Calculated properties

AsTe2 (#164) was studied in r²SCAN+rVV10, where its 450 nm reflectance equals 88 %, its 550 nm reflectance equals 89 %, its 633 nm reflectance equals 89 % and its 650 nm reflectance equals 89 %.

Within r2SCAN meta-GGA, V3CP (#63) is found to have a 450 nm reflectance of 50 %, a 550 nm reflectance of 58 %, a 633 nm reflectance of 59 % and a 650 nm reflectance of 60 %.